First-principles data

SCAN gives BaRaPb2F8 (P4/mmm) (remark: doubtful: it includes the strain energy of another functional's geometry) an energy of mixing ΔE_mix (reference states: BaRa3F8 and BaPb3F8, both in space group Pm-3m) of 12.59 meV per atom.